Calculated properties

Y4BS3 (No. 221) was studied in r²SCAN, where its atomic volume equals 21 Å3/atom.

Sc6Se5 (No. 12) was studied in r²SCAN, where its unscreened plasma frequency ωp from the r²SCAN functional equals 2.28 eV, its r2SCAN square-wire resistivity ρ (w = 8 nm, T = 300 K) equals 142.2 μΩ·cm, its phonon contribution to the resistivity at 77 K (Ziman formula, r2SCAN meta-GGA) equals 19.61 μΩ·cm, its r2SCAN Drude scattering time τ at 300 K equals 8.2 fs, its temperature coefficient of the phonon-limited resistivity at 300 K in r2SCAN equals 0.358 % per K and its ratio of the resistivity along the least conductive direction to that along the most conductive equals 1.15.

AlSc3O6 (No. 206) was studied in HSE06, of the electrons alone, at long wavelengths, where its n_max − n_min equals 0.000 and its n equals 1.933.

SnAgSc (No. 46) was studied in r2SCAN, with independent particles, where its film k at 365 nm equals 2.60 and its film n at 365 nm equals 2.46.